First-principles data

Q: What does DFT-r2SCAN give for PdBa₂TeO₆ (Fm-3m)?
A: The calculated density is 7.07 g/cm3, the E_compound − E_competing phases is 42 meV per atom and the E_coh per atom is 4.66 eV per atom.

Q: What does DFT-r2SCAN give for Ni₂VTaB₆ (Amm2)?
A: The calculated density is 8.25 g/cm3, the E_coh per atom is 6.44 eV per atom and the density of states at the Fermi level is 0.43 per eV per atom.

Q: What does r2SCAN+rVV10 give for ThPbF₆ (P2₁/m)?
A: The calculated density is 8.27 g/cm3 and the E_coh per atom is 5.65 eV per atom.

Task: estimate the r2SCAN+rVV10 result for BiPdAc (F-43m).
Answer: calculated density 10.17 g/cm3, E_compound − E_competing phases -44 meV per atom and E_coh per atom 4.64 eV per atom

Q: What does r2SCAN+D4 give for OH₂I₂ (P2₁)?
A: The calculated density is 3.85 g/cm3.

Q: What does DFT-r2SCAN give for Lu3O4Cl (Cmcm)?
A: The calculated density is 8.06 g/cm3, the E_compound − E_competing phases is 32 meV per atom and the E_coh per atom is 6.81 eV per atom.

Task: estimate the r2SCAN+U result for NiCrF6 (R-3).
Answer: calculated density 4.00 g/cm3 and E_compound − E_competing phases -33 meV per atom

Task: estimate the r2SCAN+rVV10 result for Na2RuNbO6 (C2/m).
Answer: calculated density 4.96 g/cm3, E_compound − E_competing phases 6 meV per atom, E_coh per atom 5.38 eV per atom and density of states at the Fermi level 0.04 per eV per atom

Task: estimate the r2SCAN+D4 result for S₂O₂Cl₆ (P2/c).
Answer: calculated density 1.98 g/cm3

Task: estimate the DFT-r2SCAN result for GdHSe (P-6m2).
Answer: calculated density 7.63 g/cm3, E_compound − E_competing phases -103 meV per atom and E_coh per atom 4.60 eV per atom

Q: What does DFT-r2SCAN give for Th3N4 (R-3m)?
A: The calculated density is 10.49 g/cm3 and the E_compound − E_competing phases is -235 meV per atom.
As measured, it has a density of 10.54 g/cm³ (Al4C3 type, 298 K, X-ray density, X-ray powder diffraction).

Q: What does r2SCAN+rVV10 give for Nb₂CsI₇ (Fdd2)?
A: The calculated density is 5.39 g/cm3, the E_compound − E_competing phases is 46 meV per atom and the E_coh per atom is 3.29 eV per atom.